Simulation summary

1. HfTiPt2W2 (Imm2): TASK density of states within about 0.2 eV of the Fermi energy 0.875 states/eV per atom
2. Ga3Ge (Fm-3m): vdW-DF-cx (remark: doubtful: the k-mesh, or the interpolation on it, may be too coarse) density of states within about 0.2 eV of the Fermi energy 0.342 states/eV per atom, mean Fermi velocity ⟨v_F⟩ 13.19 10⁵ m/s
3. Cu2ZrP2 (P-3m1), +1.5% uniaxial strain along [0001]: vdW-DF3-opt1 density of states within about 0.2 eV of the Fermi energy 0.158 states/eV per atom
4. BeCu2GeTe4 (I-42m), on the lattice of BeCu2SiTe4: DFT-LDA density of states within about 0.2 eV of the Fermi energy 0.163 states/eV per atom
5. MgY2ScN (P4/mmm): DFT-LDA density of states within about 0.2 eV of the Fermi energy 0.744 states/eV per atom
6. ScZn2GaAl (Imm2), on the lattice of LaZn2GaAl: AM05 density of states within about 0.2 eV of the Fermi energy 0.308 states/eV per atom
7. NaPVO4 (I-4), on the lattice of NaBVO4: GGA-PBEsol density of states within about 0.2 eV of the Fermi energy 0.558 states/eV per atom, spin polarization near E_F 100 %, maximum atom-resolved spin moment 2.139 μB
8. Nb3Zn2 (I4/mmm), on the lattice of Nb3Au2: r²SCAN density of states within about 0.2 eV of the Fermi energy 0.727 states/eV per atom, Drude plasma energy ħω_p averaged over directions 4.082 eV, intraband plasma frequency ω_p (E ∥ ab) 4.187 eV, Drude ħω_p (c-axis component) 3.864 eV, orientationally averaged ρλ figure of merit 12.25 10⁻¹⁶ Ω m², ρλ figure of merit for basal-plane transport 11.79 10⁻¹⁶ Ω m²